DFT results

Crystal	Space group	System	Theory	Remark	Result
Al$_{3}$InP$_{4}$	#7	neutral P-site vacancy (V$_{P}$) (site 3 of 4), calculated in a cell of 32 atoms	HSE12	-	computed maximum bandgap in the neighbourhood of the Fermi energy 1.133 eV; computed highest occupied to lowest unoccupied eigenvalue gap 0.293 eV; net μ$_{spin}$ per cell 1 μB; maximum local spin moment 0.080 μB
SiTeI	#12	Se incorporated on the Te sublattice (Se$_{Te}$), 8.33% Se-doped	HSE06+D3(BJ)	doubtful: differences from other cells or methods may come from unequal k-meshes, smearings or other settings	computed maximum bandgap in the neighbourhood of the Fermi energy 1.713 eV; computed highest occupied to lowest unoccupied eigenvalue gap 1.713 eV